DFT results

Task: estimate the HSE06 hybrid DFT result for PbHfSe₃ (Pm-3m).
Answer: mean electron mass 0.21 electron masses

Q: What does DFT (PBEsol) give for ScZrTaO₆ (P4₂nm) (under +0.75% shear between [001] and [110]) (remark: doubtful)?
A: The mean electron mass is 1.39 electron masses.

Task: estimate the r2SCAN meta-GGA result for TiGeO₄ (Cmmm).
Answer: mean electron mass 0.61 electron masses

Task: estimate the HSE06 hybrid DFT result for CoSeCl (C2/m) (remark: doubtful).
Answer: mean electron mass 0.82 electron masses

Q: What does HSE06 hybrid DFT give for ZnCd₅S₂Te₄ (P3m1)?
A: The mean electron mass is 0.13 electron masses.

Q: What does DFT-LDA give for chalcopyrite CuGaS2 (I-42d) (+1.5% uniaxial strain along [100])?
A: The mean electron mass is 0.14 electron masses.
In experiments on unstrained CuGaS2 (I-42d), the electron mass is 0.13 m_e (phase-shift-difference).

Task: estimate the HSE06 hybrid DFT result for La₂ScFeO₆ (P-6m2).
Answer: mean electron mass 0.60 electron masses

Q: What does r2SCAN meta-GGA give for Ga₂Ge₂O₇ (C2/c)?
A: The mean electron mass is 0.31 electron masses.

Task: estimate the DFT (PBEsol) result for Ag5Se2Cl (C2/m) (+2.4% biaxial strain in the (001) plane) (remark: doubtful: it relaxed to a cell whose proportions differ from the given one's by over 8%).
Answer: mean electron mass 0.21 electron masses

Task: estimate the rVV10 result for Sn₄H₈N₂S₂ (C2/c) (-1% isotropic strain within the (001) plane).
Answer: mean electron mass 0.61 electron masses

Q: What does DFT (PBEsol) give for LiZrIrSi (F-43m)?
A: The mean electron mass is 0.44 electron masses.

Q: What does GLLB-SC give for rock-salt calcium oxide (Fm-3m)?
A: The mean electron mass is 0.63 electron masses.
As measured, CaO (phase not stated) has an electron mass of 0.5 m_e (700 K, Hall mobility).

Q: What does TASK give for RaBi₂O₆ (P-31m)?
A: The mean electron mass is 0.55 electron masses.

Q: What does DFT-LDA give for PbIn₂SnO₆ (R-3) (at 6 gigapascals)?
A: The mean electron mass is 0.28 electron masses.

Q: What does DFT-LDA give for hexagonal molybdenum ditelluride (+1.5% equibiaxial strain in (11-20), other strain components zero) (remark: doubtful)?
A: The mean electron mass is 0.47 electron masses.

Task: estimate the DFT (PBEsol) result for BaSrBi₄O₁₂ (C2/m) (-1.6% isotropic strain within the (001) plane).
Answer: mean electron mass 0.40 electron masses